First-principles data

r²SCAN gives Ta6NbWC4N4 (Fmm2) a volume of 11.0 Å³/atom. r2SCAN-L gives Hf3Ta4TiSi4 (Amm2) (-1% biaxial strain in the (001) plane) a density of states within about 0.4 eV of the Fermi level of 0.526 states/eV per atom. DFT-LDA gives Cu4SnGeTe6 (Cm, monoclinic) (uniaxially strained by -1% along [010]) a density of states within about 0.4 eV of the Fermi level of 0.229 states/eV per atom. PBEsol+DMFT gives Pt2NiAg3 (C2/m, monoclinic) (with the lattice vectors of Pt2NiCu3) a largest lasting moment of a d shell in the paramagnet of 0.206 μB, a largest instantaneous moment of a d shell of 0.992 μB and a mass enhancement of the quasiparticles of 1.413. GGA-PBEsol gives Cs3SF (Pm-3m, cubic) (with the lattice vectors of Rb3SF) an onset of strong absorption (10 per μm) of 2.942 eV, a reflectance at 589 nm of 15.71 %, a refractive index at 589 nm of 2.313, an extinction coefficient at 589 nm of 0.000, a refractive index at 193 nm of 1.687 and an extinction coefficient at 193 nm of 0.504. GGA-PBEsol predicts that CsNaBi2Ti4O12 (Amm2) (-1% biaxial strain in the (001) plane) has an energy relative to the unstrained cell of 1.481 meV/atom and a mean in-plane stress, positive in tension of -1.676 GPa. HSE predicts that Pt4Cu3 (I4/mmm, tetragonal) (with the lattice vectors of Au4Cu3) (remark: doubtful: it relaxed to a cell whose proportions differ from the given one's by over 8%) has a density of states within about 0.2 eV of the Fermi level of 0.537 states/eV per atom. SevenNet-l3i5 (machine-learned potential) gives In5AlP4As2 (P3m1) a bulk modulus of 60 GPa. GGA-PBEsol gives Rb2MnCl6 (Fm-3m) (spins tetrahedral) a largest spin moment on one atom of 2.841 μB and an energy relative to the parallel start of -5.255 meV per Mn atom. DFT-LDA gives Sc3As2Se (P-3m1, trigonal) a computed band gap of 0.00 eV. r²SCAN predicts that Zr2Ti4GeAs2 (Amm2, orthorhombic) (P = 3 GPa) has a density of states within about 0.2 eV of the Fermi level of 0.427 states/eV per atom. r²SCAN gives Al8N2P4SbAs (Amm2) a lattice constant a of 7.644 Å, a lattice constant b of 7.468 Å, a lattice constant c of 10.37 Å, a density of 3.166 g/cm³, a mean distance to the nearest neighbour of 2.165 Å and a shortest distance from P to its first shell of neighbours of 2.337 Å. HSE12 predicts that Mn2Fe3Co2 (Cm) (+1.8% shear strain between [010] and [001]) has a net moment of 2.77 μB/atom. DFT-LDA gives N (Immm) (remark: doubtful) a hole mass (harmonic mean over directions) of 5.228 m_e. GFN1-xTB (tight binding) predicts that Al4NP2As (P3m1, trigonal) has a shear modulus (Hill average) of 30.01 GPa, a Young's modulus (Hill average) of 78.93 GPa, an elastic constant C11 of 117.5 GPa, an elastic constant C12 of 55.34 GPa, an elastic constant C13 of 42.17 GPa and an elastic constant C33 of 126.4 GPa. HSE predicts that TaCr2BC (Pmc21, orthorhombic) (with the lattice vectors of TaMo2BC) has a density of states within about 0.2 eV of the Fermi level of 0.277 states/eV per atom, a spin polarisation near the Fermi level of -2.73 % and a largest spin moment on one atom of 2.076 μB.